First-principles data

orthorhombic Zr<sub>2</sub>TiSiO<sub>8</sub> (Cmm2) was studied in PBEsol, where its directionally averaged hole effective mass (harmonic mean) equals 2.344 m₀.
monoclinic sodium chromite (NaCrO<sub>2</sub>) (C2/m) ((001) in-plane biaxial strain of -3%) was studied in PBEsol, where its directionally averaged hole effective mass (harmonic mean) equals 2.215 m₀, its largest local spin magnetic moment μ<sub>spin</sub> equals 2.614 μ_B, its strain energy per atom equals 18.00 meV/atom and its mean in-plane normal stress in the tension-positive convention equals -9.610 GPa.
orthorhombic PZT 50/50 (Pb<sub>2</sub>ZrTiO<sub>6</sub>) (Imm2) (+3% [010]/[001] shear strain) was studied in PBE, where its directionally averaged hole effective mass (harmonic mean) equals 0.600 m₀, its strain energy per atom equals 1.360 meV/atom and its σ<sub>shear</sub> equals 1.314 GPa.
monoclinic YSc<sub>2</sub>In<sub>3</sub>N<sub>6</sub> (Cm) was studied in PBE (remark: doubtful), where its directionally averaged hole effective mass (harmonic mean) equals 0.806 m₀.
A 2D form of In<sub>3</sub>GaSe<sub>4</sub> (ε<sub>biax</sub> = +2% in plane) was studied in PBEsol, where its directionally averaged hole effective mass (harmonic mean) equals 3.277 m₀, its strain energy per atom equals 5.728 meV/atom and its average in-plane stress σ<sub>2D</sub> (+ tensile, − compressive) equals 1.367 N/m.
Within r2SCAN, InGa2AlO6 (R3) (+1.12% shear strain between [0001] and [11-20]) (remark: doubtful) is found to have a directionally averaged hole effective mass (harmonic mean) of 2.228 m₀.
trigonal MgZn<sub>3</sub>O<sub>4</sub> (P3m1) ((0001) in-plane biaxial strain of -3%) was studied in PBE, where its directionally averaged hole effective mass (harmonic mean) equals 0.788 m₀, its strain energy per atom equals 15.59 meV/atom and its mean in-plane normal stress in the tension-positive convention equals -6.736 GPa.
Within r2SCAN, CdZn2Ga2O6 (R3m) (on the lattice of CdZn2In2O6) (remark: doubtful) is found to have a directionally averaged hole effective mass (harmonic mean) of 1.050 m₀.
rhombohedral SbFeO<sub>3</sub> (R3m) was studied in revTPSS, where its directionally averaged hole effective mass (harmonic mean) equals 1.439 m₀ and its largest local spin magnetic moment μ<sub>spin</sub> equals 3.791 μ_B.
trigonal Al<sub>3</sub>As<sub>2</sub>P (P3m1) was studied in LDA, where its directionally averaged hole effective mass (harmonic mean) equals 0.278 m₀, its arithmetic mean of the Voigt and Reuss shear moduli equals 43.10 GPa, its Young's modulus (Voigt–Reuss–Hill average) equals 109.7 GPa, its C<sub>11</sub> equals 146.3 GPa and its C<sub>12</sub> equals 51.98 GPa.
trigonal Pb<sub>2</sub>SbBr (P3m1) ((0001) plane strained biaxially by +1.5%, remaining dimensions unchanged) was studied in GLLB-SC (remark: doubtful), where its directionally averaged hole effective mass (harmonic mean) equals 1.108 m₀.
tetragonal Hf<sub>3</sub>TiO<sub>8</sub> (I-42m) (+2.4% strain along [110], no Poisson relaxation) was studied in PBE, where its directionally averaged hole effective mass (harmonic mean) equals 1.765 m₀, its strain energy per atom equals 5.007 meV/atom and its longitudinal stress in uniaxial tension (+) or compression (−) equals 6.445 GPa.